First-principles data

tetragonal ZnB2O4 (zinc metaborate) (I-4), spin polarisation off | r2SCAN+U | V/N 8.3 Å³/atom
monoclinic RbCa8Ga9Ta2WSi6O42 (C2) | GGA-PBEsol | ρ_calc 4.67 g/cm3 | E_compound − E_competing phases 26 meV/atom
GaAsSe (R-3m) | r²SCAN | compression modulus 22 GPa
CrSiTeO8 (C2221) | r2SCAN+rVV10 | formation energy per atom -1.77 eV atom⁻¹
KBa6TaSi6F42 (R-3), (41-50) surface | r²SCAN | ionization potential 9.01 eV
cubic U3Ni3Sb4 (I-43d) | GGA-PBEsol | formation energy per atom -0.39 eV atom⁻¹
tetragonal Mg2Be6Te7Se (P-4m2) | r2SCAN+rVV10 | formation energy per atom -0.63 eV atom⁻¹
orthorhombic NbCuSi (Pnma) | r²SCAN | V/N 13.9 Å³/atom
orthorhombic CaYNi4Si4 (Cmmm) | r²SCAN | net spin moment 0.00 μB per atom
tetragonal Na5Mg10In4GaTe20 (I-4), (310) surface | r2SCAN+rVV10 | surface formation energy 0.42 J/m^2
tetragonal BaBeTe2 (I4/mcm) | r2SCAN+rVV10 | formation energy per atom -1.13 eV atom⁻¹
triclinic Cs6Pb5GaBr18 (P-1), (10-2) surface | r2SCAN+rVV10 (remark: perhaps lowered by a distortion) | surface formation energy 0.25 J/m^2
monoclinic ScInS2 (C2/c) | HSE | computed bandgap 1.48 eV
triclinic Cu2InAlSeS3 (P1) | HSE | computed direct gap Eg^dir 1.91 eV
orthorhombic Cs2HgCl4 (cesium tetrachloromercurate) (Pnma) | derived from HSE06, and from the study of self-trapping (r2SCAN+rVV10, with the carrier's self-interaction removed) | computed Eg − STH level depth 1.08 eV
orthorhombic Li2SiS3 (Cmc21), (010) surface | r2SCAN+rVV10 | surface formation energy 0.49 J/m^2